Calculated properties

DFT-r2SCAN predicts that La₃CuIn₃Ge₂ (P-62m) has a plasma frequency ωp of 2.66 eV, an RMS Fermi velocity of 3.45 ×10⁵ m/s, a product of resistivity and mean free path of 26.1 ×10⁻¹⁶ Ω m², a lowest Drude plasma frequency of 2.59 eV, a largest intraband plasma frequency of 2.69 eV and a product of resistivity and electron mean free path along the most favourable axis of 25.1 ×10⁻¹⁶ Ω m².
DFT-HSE06 predicts that PbCd₂HfO₆ (R3) has a computed smallest direct gap of 2.78 eV, a computed SOC-corrected band gap of 2.79 eV and a computed smallest direct gap including spin–orbit coupling (SOC) of 2.79 eV.
DFT-r2SCAN predicts that Ca₃CuGa₃Si₂ (P-62m) has an ε″ (interband, 3 eV) of 15 and an ε″ (interband, 5 eV) of 5.9.
DFT-r2SCAN gives NaAgSe (P4/nmm) a valence-band hole effective mass within the ab plane of 0.52 m0 and a hole effective mass along [001] of 1.6 m0.
r2SCAN+U predicts that BaLu2CuO5 (Pnma) has a mean Cu spin magnetic moment including the spin polarization it induces of 1 μ_B.
DFT-r2SCAN gives Y₂Pd₂Si (C2/c) an ε″ (interband, 3 eV) of 8.5 and an ε″ (interband, 5 eV) of 8.3.
r2SCAN+rVV10 predicts that C₆H₂N₆O₂ (P2₁/c) has a number of 2p electrons per nitrogen atom in filled states of 3.2 and a nitrogen 2p band centre (filled states only, valence band top at zero) of -4.10 eV.
DFT-r2SCAN gives SrZnSn₂ (P2₁/m) an average volume per atom of 27.3 A^3/atom.
DFT-r2SCAN predicts that Pt₁₂InSn₃ (P4/mmm) has a Fermi-level density of states of 0.39 per eV per atom.
r2SCAN+U predicts that TlPuCl₅ (C2/c) has a number of 3p electrons per chlorine atom in filled states of 5.3 and a chlorine 3p band centre (filled states only, valence band top at zero) of -1.60 eV.
DFT-r2SCAN predicts that Ta4CrFe3 (P4/mmm) has a stiffness coefficient c11 of 363 GPa, a stiffness coefficient c12 of 146 GPa, a stiffness coefficient c13 of 141 GPa, a stiffness coefficient c33 of 334 GPa, a stiffness coefficient c44 of 78.9 GPa and a stiffness coefficient c66 of 78.0 GPa.
DFT-r2SCAN predicts that ZrCo6Al5 (Cmmm) has a Bader volume averaged over Zr sites of 12.0 Å^3, a Bader volume averaged over Co sites of 17.5 Å^3 and a Bader volume averaged over Al sites of 6.1 Å^3.